Formula & Symmetry & Case & Functional & Remark & Result \\
\hline
BaAuGa2 & R-3m & - & TM & - & near-Fermi-level density of states (DOS, window half-width ≈ 0.2 eV) 0.695 states/eV per atom; average electron speed at the Fermi level 4.590 10⁵ m/s \\
Y2Pt4InGe3 & C222 & Si substituting for Ge (8-fold site), 1 in 9 & r2SCAN meta-GGA & - & substitutional energy -0.17 eV \\
PdNi5 (10-10) & P-62m & t_film = 11.3 Å & HSE06 hybrid DFT & - & magnetization M 0.79 Bohr magnetons per atom \\
V2Fe & P-3m1 & - & BEEF-vdW & doubtful: it includes the strain energy of another functional's geometry & formation energy from the elements -0.14 eV per atom \\
NiBiTe & P3m1 & indium atom occupying a bismuth lattice site, on 1 of 9 sublattice sites & rev-vdW-DF2 & - & substitutional energy 0.03 eV \\
BeZnTe2 & Pmc21 & - & PET-MAD-S 1.6 (machine-learned potential) & - & lowest q = 0 optical phonon frequency ν_opt (minus sign if imaginary) 50.89 1/cm \\
RhAuIn4 (101) & P4/mmm & t_film = 3.7 Å & r2SCAN meta-GGA & - & mean nearest-neighbour distance 2.681 Å; slab thickness between the outermost nuclei 1.833 Å; shortest interatomic distance d_min 2.631 Å \\
MnNb2S6 & - & two-dimensional crystal & r2SCAN meta-GGA & - & near-Fermi-level density of states (DOS, window half-width ≈ 0.4 eV) 0.231 states/eV per atom; spin polarisation near the Fermi level -38.16 %; maximum spin magnetic moment on a single atom 3.173 μB \\
VSnS4 & Imma & neutral vacancy on the tin sublattice, supercell size: 36 atoms & HSE06 hybrid DFT & - & net spin magnetic moment per cell 2.715 μB; maximum spin magnetic moment on a single atom 1.091 μB \\
RuIr7 & Fm-3m & Pt substituting for Ir (next to 12 Ir), 1 in 28 & OFR2 & - & substitutional energy 0.22 eV \\
TaIrSi & Pnma & - & r2SCAN+rVV10+SOC & - & near-Fermi-level density of states (DOS, window half-width ≈ 0.4 eV) 0.274 states/eV per atom \\
WIrCo2 & Cmcm & - & HSE06 hybrid DFT & doubtful: it includes the strain energy of another functional's geometry & formation energy from the elements -0.04 eV per atom \\
NpPd2Ge2 & I4/mmm & (100) surface, 4.1 Å film & HSE06 hybrid DFT & - & work function 4.30 eV \\
FeAuSb4 & P21/c & - & MS0 & doubtful: it includes the strain energy of another functional's geometry & formation energy from the elements -0.09 eV per atom \\
Ag6Zn6Sn & C2/m & magnesium atom occupying a zinc lattice site (site 1 of 2), on 1 of 12 sublattice sites & DFT (PBEsol) & - & substitutional energy -0.10 eV \\
Au7In6Sn2 & R3 & antimony atom occupying a tin lattice site (10-fold site), on 1 of 4 sublattice sites & DFT (PBEsol) & - & near-Fermi-level density of states (DOS, window half-width ≈ 0.4 eV) 0.363 states/eV per atom \\
Hf2CSe (11-20) & P63/mmc & t_film = 6.8 Å & HSEsol & - & work function 3.79 eV \\
1T-tantalum disulfide & P-3m1 & molybdenum atom occupying a tantalum lattice site, on 1 of 9 sublattice sites & HSE06+D3(BJ) & doubtful: a reported test of magnetic order or of stability may not show what is said of it & near-Fermi-level density of states (DOS, window half-width ≈ 0.4 eV) 0.260 states/eV per atom \\
Sn3SiSe5O3 & C2 & - & SCAN+rVV10 & doubtful: it includes the strain energy of another functional's geometry & formation energy from the elements -0.50 eV per atom \\
V3W2Mo3 (100) & Immm & t_film = 6.1 Å & PET-OMat-S (machine-learned potential) & - & surface formation energy 3.20 J/m² \\
Al5PAsSb3 & R3m & germanium atom occupying an aluminum lattice site (next to 3 P and 1 Sb), on 1 of 20 sublattice sites & rMS-RPBEl & doubtful: the moment doesn't fit the electron count, so bands are partly filled on this k-mesh & net spin magnetic moment per cell 0.556 μB; maximum spin magnetic moment on a single atom 0.086 μB \\
HfZr4NbN6 & P3m1 & oxygen atom occupying a nitrogen lattice site (site 5 of 6), on 1 of 18 sublattice sites & OFR2 & doubtful: it includes the strain energy of another functional's geometry & substitutional energy -1.15 eV \\
Ca3YHf2As6 & C2/m & neutral vacancy on the arsenic sublattice (site 2 of 2), supercell size: 36 atoms & r2SCAN meta-GGA & - & average outward displacement of the defect's nearest neighbors 0.218 Å; largest displacement magnitude among host-lattice atoms 0.342 Å \\
bcc chromium & - & lutetium substitutional, on 1 of 32 sublattice sites & r2SCAN meta-GGA & - & substitutional energy 2.83 eV \\
HfMnO4 & P2/c & (010) surface, 5.1 Å film & HISS & not the ground state & maximum spin magnetic moment on a single atom 2.646 μB \\
Y2Nb2C3 (110) & C2/m & t_film = 9.7 Å & v2-sregTM & - & work function 2.52 eV \\
NbW3 & P42/mmc & neutral vacancy on the tungsten sublattice (12-fold site), Nb-rich limit, 32-atom supercell & r2SCAN meta-GGA & - & formation energy E_f 3.78 eV \\
HfTeHI & R3m & two-dimensional crystal, 2 layers thick & TASK & - & reciprocal of the direction-averaged inverse hole effective mass 0.613 mₑ \\
BaBF5 & Pmn21 & - & PBEsol0 & - & calculated largest Eg near the Fermi energy 10.46 eV; calculated energy separation between the highest filled and lowest empty states 10.46 eV \\
ZrS2I2 & C2/m & - & rVV10 & - & V/N 31.6 A^3/atom \\
CrAlF6 & P-31c & neutral vacancy on the fluorine sublattice, supercell size: 48 atoms & HSE06 hybrid DFT & - & calculated energy separation between the highest filled and lowest empty states 2.347 eV; net spin magnetic moment per cell 19 μB; maximum spin magnetic moment on a single atom 3.257 μB \\
YNi4Ga2Al (11-20) & R-3m & t_film = 4.0 Å & DFT (PBEsol) & - & surface formation energy 1.73 J/m² \\